Crystal; Case; Method; Remark; Quadrupole coupling constant C_Q of ¹¹⁵In [MHz]
amorphous InGaZnO4 of low density (4.75 g/cm³); In atom (bonded to 5 O at 2.07 to 2.25 Å), defect-free, quenched sample 5; HSE06 on r²SCAN geometries; "such values missed their lab check, which had only other elements; a learned potential made the glass"; 118